Simulation summary

MoZn7 (space group Fm-3m), He_i by DFT (r2SCAN) (remark: with one Zn atom pushed out of its site, with the framework broken) => He binding energy (one added atom) -2.32 eV
ZrTiN (space group Pmmn), He_i by DFT (r2SCAN) => He binding energy (one added atom) -2.39 eV, V(host + one He atom) − V(host) 4.3 Å3, change in total magnetic moment of the cell on adding one He atom 0.00 μB
Pd5Al2Si (space group Pbam), He_i by DFT (r2SCAN) => He binding energy (one added atom) -3.41 eV, V(host + one He atom) − V(host) 15.7 Å3, change in total magnetic moment of the cell on adding one He atom 0.00 μB
ZrIrP (space group Pnma), He_i by DFT (r2SCAN) => He binding energy (one added atom) -3.86 eV, V(host + one He atom) − V(host) 6.7 Å3, change in total magnetic moment of the cell on adding one He atom 0.00 μB